Computed values

crystal & space group & system & method & remark & result \\
\hline
cubic TiFeRu$_{2}$ & Fm-3m & - & r2SCAN & - & formation energy per atom -0.4 eV per atom \\
monoclinic HgSnS & P2$_{1}$/m & (0 0 1) surface & r²SCAN+rVV10 & - & surface energy γ 0.3 J/m² \\
MnCrOF2 & Ibca & - & r²SCAN+U & - & largest site-resolved magnetic moment 4.21 μB; magnetization 0.00 T; energy of the lowest non-ferromagnetic order relative to the ferromagnetic state -32 meV per magnetic atom \\
tetragonal Li$_{2}$TaO$_{3}$ & I4/mmm & - & r2SCAN & - & total magnetic moment per atom 0.0 μ_B/atom \\
monoclinic LiTi(HF$_{2}$)F$_{4}$ & C2/c & - & HSEsol & - & total magnetic moment per atom 0.0 μ_B/atom \\
Ta5BN2 & R-3m & - & r2SCAN & - & total magnetic moment per atom 0.0 μ_B/atom \\
MgCo2Sn & Fm-3m & - & r2SCAN & - & shear modulus G 83 GPa; E-modulus 194 GPa \\
triclinic Y$_{2}$SbO$_{5}$ & P1 & - & r²SCAN+rVV10 & - & mean atomic volume 14 Å3/atom \\
triclinic Ti$_{11}$V$_{13}$O$_{54}$ & P-1 & - & r²SCAN+U & the magnetic order is undecided & largest site-resolved magnetic moment 0.76 μB; magnetization 0.01 T; energy of the lowest non-ferromagnetic order relative to the ferromagnetic state 0.0 meV per magnetic atom \\
triclinic BaZnW$_{2}$Te$_{6}$ & P1 & - & r2SCAN & - & total magnetic moment per atom 0.0 μ_B/atom \\
rhombohedral GaSiSbSe & R3m & scheme: MBD-FI, parts: layers & HSE06 without dispersion (on r²SCAN+rVV10's structures) & - & exfoliation energy E$_{exf}$ at the HSE06 level with no vdW term -0.9 meV/Å² \\
monoclinic IrV$_{2}$O$_{7}$ & P2$_{1}$/m & - & r²SCAN+rVV10 & - & D$_{calc}$ 6.04 g/cm^3; signed distance to the hull of all other phases (positive above) 184 meV atom⁻¹; crystal binding energy relative to isolated atoms 5.61 eV per atom; total DOS at the Fermi energy 0.22 per eV per atom \\